First-principles data

| Crystal | Symmetry | Case | Theory | Remark | Result |
|---|---|---|---|---|---|
| trigonal InVC2 | P3m1 | +2% axial strain in the [0001] direction | GGA-PBE | - | lattice parameter a 3.491 angstrom; lattice constant c 10.75 angstrom; ρ 5.554 g/cm³; mean NN distance 2.001 angstrom; shortest C–neighbor distance in the first coordination shell 1.830 angstrom; largest C–ligand distance in the first coordination shell 2.231 angstrom |
| cubic VMn2Al | Pm-3m | - | MACE-MPA-0 (machine-learned potential) | - | V/N 12.3 Å³ per atom |
| ScGa2AlN4 | Pm | +1% uniaxial strain along [010] | GGA-PBE | - | lattice parameter a 5.239 angstrom; unit-cell parameter b 3.301 angstrom; lattice constant c 5.660 angstrom; ρ 4.537 g/cm³; mean NN distance 1.951 angstrom; shortest Al–neighbor distance in the first coordination shell 1.889 angstrom |
| cubic BeCu2 | Fd-3m | - | GGA-PBE | - | ΔH_f 0.36 eV/atom |
| chromium thiophosphate (CrPS4) | - | 2D form | HSE | - | calculated band gap 2.16 eV |
| tetragonal aluminum niobate (AlNbO4) | P-4m2 | - | LDA | doubtful | harmonic mean of the directional hole effective masses 1.059 m_e |
| orthorhombic Ge2SSe | Pmn2_1 | - | LDA | - | harmonic mean of the directional hole effective masses 0.298 m_e |
| tetragonal VNbCN | P4/mmm | biaxially strained by -1.2% in the (001) plane | RPBE | - | density of states N(E) averaged over approximately E_F ± 0.2 eV 0.517 states/eV per atom; mean Fermi velocity ⟨v_F⟩ 5.475 10⁵ m/s |